r²SCAN+rVV10 gives Pb3STeSe [C2/m, No. 12] (biaxial ε_∥ = -1.2%, (100) plane) an electron band mass of 0.15 m_e.
LDA predicts that Zn2SnSiP4 [I-4] has an electron band mass of 0.36 m_e.
mBJ gives AuAl2S3I [Cm] an electron band mass of 0.29 m_e.
HSE06 predicts that CsAgZnSe2 [Cmme, No. 67] has an electron band mass of 0.26 m_e.